crystal & space group & case & functional & remark & static permittivity & experimental value \\
\hline
InAl4P4As & #160 & under uniaxial strain of -2% in the [1-100] direction & r²SCAN & - & 10.1 & - \\
LiLa2AuO2Se2 & #115 & - & PBEsol & doubtful & 21.8 & - \\
RbAsS2 & #9 & -1% biaxial strain parallel to (010) & r²SCAN & - & 7.0 & - \\
MgLa2SiO6 & I4/m & +1.2% biaxial strain in the (001) plane & PBEsol & - & 27.8 & - \\
Ca2Mg2SeS3 & #38 & - & LDA & - & 21.8 & - \\
Ba2Mg2SeS3 & #25 & under uniaxial strain of +2% in the [001] direction & r2SCAN+D3(BJ)-ATM & - & 12.7 & - \\
Ba2LaAsO6 & #225 & - & PBEsol & - & 25.5 & - \\
gamma-Mg2GeO4 & - & - & PBEsol & - & 8.6 & - \\
Ba2InO3F & P4/nmm & +1% biaxial strain in the (001) plane & r²SCAN & - & 22.0 & - \\
LiCa4B3N6 & #229 & at the lattice parameters of LiSr4B3N6 & PBEsol & doubtful: two programs disagree under PBEsol & 90.0 & - \\
tetragonal BaWO4 & - & -2% biaxial strain parallel to (001) & r²SCAN & - & 8.8 & unstrained BaWO4 (I41/a): static permittivity 8 (ceramic, microwave frequency) \\
Ti2Pt2InSb & I-42d & - & PBEsol & doubtful & 26.5 & - \\
Rb2KAu3Bi2 & #166 & under 2 GPa & r²SCAN & doubtful & 17.9 & - \\
BiGaO3 & #8 & under 3 GPa & PBEsol & doubtful: two programs disagree under PBEsol & 70.7 & - \\
Sr2GeN2F2 & #164 & - & PBEsol & - & 7.6 & - \\
Li4AgNI2 & Immm & - & PBEsol & - & 9.0 & - \\
CuAg2C3N3Se2S & #8 & - & r²SCAN & - & 6.6 & - \\
Cs2NaRhF6 & Fm-3m & +3% biaxial strain in the (001) plane & r²SCAN & - & 7.6 & - \\
Al4ZrSiO10 & #38 & - & PBEsol & - & 16.2 & - \\
ZnCd2C3N6 & #12 & +1% biaxial strain parallel to (010) & r²SCAN & - & 14.6 & - \\
KHF & C2/m & - & r²SCAN & - & 4.1 & - \\
Cs2Na2Mg4As3P & #107 & under 8 GPa & r²SCAN & - & 11.3 & - \\
Ba2Cu3AgO4 & #12 & - & PBEsol & - & 17.1 & - \\
Rb2KNbO4 & #121 & - & r²SCAN & - & 5.5 & - \\